With rev-vdW-DF2, we obtain for the reaction RhCl(PF3)2* + Si* → Rh(PF3)2* + SiCl* on Si-terminated MnP-type RhSi(011) (axes b < a < c) (remark: this method missed its lab check; a lower minimum lies just before the saddle) an activation barrier from the separately adsorbed reactants of 0.36 eV.

With RPBE//rev-vdW-DF2, we obtain for CH* + O* → OH* + C* on the Rh(111) surface an activation barrier from the separately adsorbed reactants of 1.89 eV.

Calculations on MoF$_{6}$* + B* → MoF$_{5}$* + BF* on Mo(111) with optB88-vdW//rev-vdW-DF2 (remark: the same calculation in rev-vdW-DF2 missed its lab check; the path may rise further; only an estimate, as no saddle converged) yield an activation barrier from the separately adsorbed reactants of 0.42 eV.

With RPBE//rev-vdW-DF2, we obtain for the reaction RuH2* + H* → RuH* + H2* on Ru(0001) an activation barrier from the separately adsorbed reactants of 0.96 eV.

With r2SCAN+rVV10//rev-vdW-DF2, we obtain for the reaction TiBr4* + Si* → TiBr3* + SiBr* on Si-terminated C54-TiSi2(111) precovered with 8.8 Si per nm² (surface cell area 1.36 nm²) (remark: the same calculation in rev-vdW-DF2 missed its lab check on clean surfaces' barriers) an activation barrier from the separately adsorbed reactants of 0.72 eV and an energy of the transition state less that on the clean surface, both relative to the gas of 1.04 eV.

With optB88-vdW//rev-vdW-DF2, we obtain for the reaction Ir(C2H5)(CO)3* + H* → Ir(CO)3* + C2H6* on Ir(111) (remark: the same calculation in rev-vdW-DF2 missed its lab check; a ligand is bound by another atom than usual; the barrier may be far too high, as the path may not begin at the reactant's lowest pose; only an estimate, as no saddle converged) an activation barrier from the separately adsorbed reactants of 1.11 eV.

With rev-vdW-DF2, we obtain for the reaction TiCpCl3* + Al(CH3)3* → Al(CH3)3Cl* + TiCpCl2* on Al-terminated Al3Ti(110) (remark: this method missed its lab check; only an estimate, as no saddle converged) an activation barrier from the separately adsorbed reactants of 0.64 eV.

Calculations on the reaction Al(N(CH3)2)2* + IrCl(CO)3* → Al(N(CH3)2)2Cl* + Ir(CO)3* on Al/Ir-terminated IrAl(110) with r2SCAN+rVV10//rev-vdW-DF2 (remark: the same calculation in rev-vdW-DF2 missed its lab check; a lower path, on which other bonds change too, may exist; only an estimate, as no saddle converged) yield an activation barrier from the separately adsorbed reactants of 0.58 eV.

Calculations on WOF$_{4}$* + Al* → WOF$_{3}$* + AlF* on W(110) with rev-vdW-DF2 (remark: this method missed its lab check; the path may rise further; only an estimate, as no saddle converged) yield an activation barrier from the separately adsorbed reactants of 0.03 eV.

Calculations on the NH$_{3}$* + O* → NH$_{2}$* + OH* step on the (100) surface of CoSi with mixed Co/Si termination with RPBE//rev-vdW-DF2 (remark: a lower minimum lies just before the saddle) yield an activation barrier from the separately adsorbed reactants of 0.66 eV.

Calculations on the reaction RuF2* + H* → RuF* + HF* on Ru/Si-terminated CsCl-type RuSi(110) with r2SCAN+rVV10//rev-vdW-DF2 (remark: the same calculation in rev-vdW-DF2 missed its lab check) yield an activation barrier from the separately adsorbed reactants of 0.94 eV.

Calculations on the conversion of adsorbed TaF5 and adsorbed SiI3 into adsorbed TaF4 and adsorbed SiFI3 on Si-terminated TaSi2(10-12) with r2SCAN+rVV10//rev-vdW-DF2 (remark: the same calculation in rev-vdW-DF2 missed its lab check; further bonds break past the saddle) yield an activation barrier from the separately adsorbed reactants of 0.62 eV.

Calculations on the Si$_{2}$H$_{6}$(a) + F(a) → SiH$_{3}$SiH$_{2}$(a) + HF(a) step at the silicon-terminated (011) plane of IrSi (indexed with b < a < c) with optB88-vdW//rev-vdW-DF2 (remark: the same calculation in rev-vdW-DF2 missed its lab check; the path may rise further; only an estimate, as no saddle converged) yield an activation barrier from the separately adsorbed reactants of 0.31 eV.

Calculations on the reaction Ni(CH2CHCH2)2* + H* → Ni(CH2CHCH2)* + CH3CHCH2* on Si-terminated NiSi2(111) with rev-vdW-DF2 (remark: this method missed its lab check; the saddle is only one stage's, and another may be higher; DFT didn't follow the whole path) yield an activation barrier from the separately adsorbed reactants of 0.65 eV.

With rev-vdW-DF2, we obtain for the reaction H2O* + O* → 2 OH* on Al-terminated γ-TiAl(110) (remark: this method missed its lab check; the top lies below the separated reactants or products) an activation barrier from the separately adsorbed reactants of -0.07 eV.

Calculations on the reaction tmeda* + O* → CH3N(CH3)CH2CHN(CH3)CH3* + OH* on Co(0001) (tmeda: tetramethylethylenediamine) with rev-vdW-DF2 (remark: this method missed its lab check; a lower path, on which other bonds change too, may exist) yield an activation barrier from the separately adsorbed reactants of 1.39 eV.

With r2SCAN+rVV10//rev-vdW-DF2, we obtain for the reaction MoF5* + SiI3* → MoF4* + SiFI3* on Si-terminated Mo3Si(110) (remark: the same calculation in rev-vdW-DF2 missed its lab check) an activation barrier from the separately adsorbed reactants of 1.22 eV.

With optB88-vdW//rev-vdW-DF2, we obtain for the reaction CH3C(CH3)NC(CH3)NC(CH2)CH2* + O* → CH3C(CH2)NC(CH3)NC(CH2)CH2* + OH* on Cu(111) (remark: the same calculation in rev-vdW-DF2 missed its lab check) an activation barrier from the separately adsorbed reactants of 0.24 eV.

Calculations on the reaction MoCl5* + SiH3* → MoCl4* + SiH3Cl* on Si-terminated hexagonal MoSi2(10-11) with RPBE//rev-vdW-DF2 (remark: the surface itself rearranges; close to its periodic image, so may depend on the cell's size; only an estimate, as no saddle converged) yield an activation barrier from the separately adsorbed reactants of 1.29 eV.

With r2SCAN+rVV10//rev-vdW-DF2, we obtain for the conversion of adsorbed Al(CH3)3F and adsorbed RuF4 into adsorbed Al(CH3)2F and adsorbed Ru(CH3)F4 on Al-terminated RuAl(100) (remark: the same calculation in rev-vdW-DF2 missed its lab check; the barrier may be too low, as DFT didn't follow the whole path; only an estimate, as no saddle converged) an activation barrier from the separately adsorbed reactants of 1.15 eV.

With optB88-vdW//rev-vdW-DF2, we obtain for the reaction Ta(N(CH3)2)4(NH2)* + H* → Ta(N(CH3)2)3(NH2)* + HN(CH3)2* on N-terminated ε-TaN(10-11) (remark: the same calculation in rev-vdW-DF2 missed its lab check; a much lower path may exist) an activation barrier from the separately adsorbed reactants of 2.91 eV.

With RPBE//rev-vdW-DF2, we obtain for the reaction AlH(CH3)2Br* + ScBr2* → Al(CH3)2Br* + ScHBr2* on Al/Sc-terminated Al3Sc(111) (remark: the saddle is only one stage's, and another may be higher; the barrier may be too low, as DFT didn't follow the whole path; DFT didn't follow the whole path) an activation barrier from the separately adsorbed reactants of 0.14 eV.